Calculated properties

amorphous oxide of Ga and Zn in the atomic ratio 2:1, O atom (bonded to 2 Ga and 2 Zn; 2.75 Å from the defect) at an O vacancy holding one H (charge +1; as H on metal; the missing O was bonded to 2 Ga and 1 Zn; nearest metals Ga at 1.8 Å, Zn at 2.2 Å, Ga at 2.8 Å, Ga at 3.1 Å and Ga at 3.3 Å); LAK on r²SCAN geometries (remark: such values missed their lab check; a learned potential made the glass); ¹⁷O NMR quadrupolar coupling parameter C_Q: -2.31 MHz
a-In–Ga–Zn–O with cation ratio In:Ga:Zn = 3:1:2, O atom (bonded to 3 In and 1 Ga; 2.54 Å from the defect) at an O vacancy holding two H (charge 0; as two H on metals; the missing O was bonded to 4 In; nearest metals In at 1.9 Å, In at 2.2 Å, In at 2.4 Å, In at 2.4 Å and Ga at 3.4 Å); LAK on r²SCAN geometries (remark: such values missed their lab check; a learned potential made the glass); ¹⁷O NMR quadrupolar coupling parameter C_Q: -2.43 MHz
amorphous In-Ga-Zn oxide (In:Ga:Zn = 4:2:3), O atom (bonded to 3 In and 1 Ga; 3.91 Å from the defect) at interstitial H (charge -1; as H on metal; nearest metals Zn at 1.7 Å, Zn at 1.8 Å, In at 2.4 Å, In at 3.2 Å and Ga at 3.2 Å); HSE06 on r²SCAN geometries (remark: such values missed their lab check; a learned potential made the glass; usually not the lowest form at this charge; includes a lasting rearrangement of the glass; the sign means little, as η is near 1); ¹⁷O NMR quadrupolar coupling parameter C_Q: 1.66 MHz
amorphous oxide of Ga and Zn in the atomic ratio 1:1, O atom (bonded to 1 Ga and 2 Zn at 1.83 to 1.93 Å), melt-quench model no. 2, without defects; r²SCAN with semicore states (remark: such values missed their lab check; a learned potential made the glass); ¹⁷O NMR quadrupolar coupling parameter C_Q: 5.02 MHz
amorphous InGaZnO4 of low density (5.53 g/cm³), O atom (bonded to 1 Ga and 2 Zn; 3.14 Å from the defect) at interstitial H (charge +1; as a hydroxyl; nearest metals Zn at 2.5 Å, In at 2.6 Å, Zn at 2.6 Å, Ga at 2.7 Å and Zn at 2.9 Å); LAK on r²SCAN geometries (remark: such values missed their lab check; a learned potential made the glass; the structure isn't a minimum in HSE06; includes a lasting rearrangement of the glass); ¹⁷O NMR quadrupolar coupling parameter C_Q: -3.53 MHz
amorphous Ga-Zn oxide (Ga:Zn = 1:5), O atom (bonded to 2 Ga and 2 Zn; 3.09 Å from the defect) at an O vacancy holding one H (charge +1; as H on metal; the missing O was bonded to 4 Zn; nearest metals Zn at 1.8 Å, Zn at 1.9 Å, Zn at 1.9 Å, Zn at 2.7 Å and Ga at 3.8 Å); HSE06 on r²SCAN geometries (remark: such values missed their lab check; a learned potential made the glass); ¹⁷O NMR quadrupolar coupling parameter C_Q: 2.47 MHz
a-In–Ga–Zn–O with cation ratio In:Ga:Zn = 4:1:1, O atom (bonded to 1 In and 2 Ga; 3.94 Å from the defect) at an O vacancy (charge +2; the missing O was bonded to 2 In and 2 Zn; nearest metals In at 2.0 Å, Zn at 2.4 Å, In at 2.7 Å, Zn at 2.8 Å and In at 3.4 Å); HSE06 on r²SCAN geometries (remark: such values missed their lab check; a learned potential made the glass; includes a lasting rearrangement of the glass); ¹⁷O NMR quadrupolar coupling parameter C_Q: 5.18 MHz
amorphous In-Ga oxide (In:Ga = 2:1), O atom (bonded to 2 In and 2 Ga; 3.39 Å from the defect) at an O vacancy (charge 0; the missing O was bonded to 2 In and 1 Ga; nearest metals In at 1.5 Å, In at 1.8 Å, Ga at 1.9 Å, Ga at 3.5 Å and In at 3.6 Å); HSE06 on r²SCAN geometries (remark: such values missed their lab check; a learned potential made the glass; the sign means little, as η is near 1); ¹⁷O NMR quadrupolar coupling parameter C_Q: -3.09 MHz